Computed values

At the HSE06-D3(BJ)//r2SCAN+rVV10 level, the reaction Mo(NMe2)4 → Mo(NMe2)3* + NMe2* (with further changes of bonds; Mo(NMe2)4 = tetrakis(dimethylamido)molybdenum) on wz-CoO(0001) with 5.7 bridging OH nm⁻², as a model of the native oxide on cobalt (1.40 nm² cell) (remark: r2SCAN+rVV10 missed its lab check on barriers) shows an energy of the transition state with respect to the separated reactants of -0.41 eV. According to ωB97M-V//r2SCAN+rVV10, the reaction La* + F* + SiBr4(g) → LaBr* + SiFBr3(g) at a top La atom (originally bonded to 9 F) on (0001) LaF3 (1.33 nm² cell) (remark: not checked against measurements) has a ligand uptake energy (negative = exothermic) of -0.83 eV. According to ωB97M-V//ωB97X-D3(BJ), electron-impact ion-pair formation from gas-phase HfF4(CO) producing HfF4⁻ and CO⁺ (remark: not checked against measurements) has a thermodynamic threshold (T = 0 K) of 14.13 eV. At the r2SCAN ΔSCF level, an In atom (with a share of the trapped electrons; neighbours O at 2.07, 2.07 and 2.14 Å; nearest metal In at 2.66 Å; 2.84 Å from the defect) at an O vacancy holding one H (charge -1; as H on metal; the missing O was bonded to 1 In, 1 Ga and 1 Zn; nearest metals Zn at 1.5 Å, Ga at 2.0 Å, In at 2.8 Å, In at 3.2 Å and Ga at 3.3 Å) in amorphous InGaZnO4 (cooled at 270 K/ps) (remark: not checked against measurements; a learned potential made the glass; it may ionize in a larger cell; metals trap two of the electrons, and in HSE06 such forms are almost never as stable as charge +1; without the cell's charged background, about 0.2 eV higher per unit of positive charge) shows a core-electron binding energy shift ΔCEBE of In 3d from the In mean in the defect-free film of -0.46 eV. At the one-shot HSE06 on r2SCAN+rVV10 orbitals and geometries level, an unsupported (111) nanosheet of 5 cation layers taken from the cubic P-43m polymorph of HfO2 (at -3% biaxial strain, bare, held to its symmetry) (remark: not checked against measurements; keeps its phase only while its symmetry is held; the k-mesh can miss a band edge) shows a bulk-based EA of the positively polarized surface of 1.97 eV and an Eea relative to the bulk conduction-band edge (negatively polarised face) of 2.55 eV. At the HISS level, the nitrogen-on-oxygen substitutional defect in amorphous indium-gallium-zinc oxide (In:Ga:Zn molar ratio of 2:1:2) (at an O site originally bonded to Ga at 1.90 Å, In at 2.04 Å, In at 2.11 Å) (remark: a learned potential made the glass; not checked against measurements, and a related check on crystals missed; one site in one model) shows an O-vacancy filling reaction energy vs. ½N2 (q_empty = 0, q_filled = -1, EF at CBM, favorable below zero) of 0.08 eV and an O-vacancy filling reaction energy vs. ½N2 (q_empty = +2, q_filled = -1, EF at CBM, favorable below zero) of -0.11 eV. According to ωB97M(2) with measured sublimation enthalpies, the reaction MoOCl3(g) + Al(CH3)3(g) → Mo(s) + AlCl3(g) + CO(g) + 1/2 H2(g) + 2 CH4(g) (remark: the same calculation in ωB97M-V missed its lab check) has a heat of reaction at 298 K (ΔH) of -2.96 eV. At the r²SCAN level, an O atom (bonded to 1 In and 2 Ga; 2.89 Å from the defect) at an O vacancy (charge 0; the missing O was bonded to 1 In, 1 Ga and 2 Zn; nearest metals In at 1.5 Å, Ga at 1.8 Å, Zn at 1.8 Å, Zn at 2.8 Å and Ga at 3.7 Å) in amorphous indium gallium zinc oxide with an atomic ratio of In:Ga:Zn = 2:1:1 (remark: such values missed their lab check; a learned potential made the glass) shows a nuclear quadrupole coupling constant C_Q of ¹⁷O of 5.57 MHz and an electric field gradient asymmetry parameter of 0.69.